Calculated properties

Within PET-OMat-S (machine-learned potential), Pt₂YCa (P4/mmm) (+0.75% [001] uniaxial strain) is found to have a lowest optical phonon at the zone centre (negative if imaginary) of 67.07 cm⁻¹.
Sn₄Al₂O₁₁ (P1̄) was studied in HSE06+D3(BJ) (remark: without LO-TO splitting), where its highest zone-center phonon frequency equals 1039 cm⁻¹.
Within DFT (r2SCAN), TiAg₂BeSe₄ (I4̄) (pressurized to 3 GPa) is found to have a lowest optical phonon at the zone centre (negative if imaginary) of 21.65 cm⁻¹, a mean electronic relative permittivity of 8.848 and a long-wavelength refractive index (mean over directions) of 2.974.
Within hybrid DFT (HSE06), Ta₂Hf₂CN (Cmmm) is found to have a formation energy of -0.85 eV per atom.
PtRh₂Ir (I4̄m2) was studied in DFT (PBEsol), where its formation energy equals 0.00 eV per atom.
Zr4PtNi (P4/mmm) was studied in DFT (PBEsol), where its density of states within about 0.4 eV of the Fermi level equals 0.778 states/eV per atom and its highest zone-centre vibration of the computed cell equals 231.2 cm⁻¹.
Sr₃Ba₃SSe₃Te₂ (Cm) was studied in DFT (PBEsol) (remark: doubtful), where its mean electron effective mass equals 0.38 electron masses.
MoNb₃S₅Se₃ (P3m1) was studied in r²SCAN+D3(BJ), where its lowest optical phonon at the zone centre (negative if imaginary) equals 14.66 cm⁻¹.
Within DFT (r2SCAN), PdRhTi₄ (P4/mmm) (biaxial ε∥ = -3%, (001) plane) is found to have a volume of 15.4 Å³ per atom.
Within DFT (r2SCAN), Ni₂Ir₂V (C2/m) is found to have a formation energy of -0.26 eV per atom.
AsTeBr (P63mc) was studied in PBEsol+D3(BJ), where its volume equals 26.2 Å³ per atom.
Within DFT (r2SCAN), MoTaNbC3 (P-3m1) is found to have a density of 10.30 g/cm³, a mean distance to the nearest neighbour of 2.210 Å, a lattice constant a of 3.140 Å, a lattice constant c of 15.32 Å and a mean distance from the Mo site to its 6 nearest neighbours of 2.206 Å.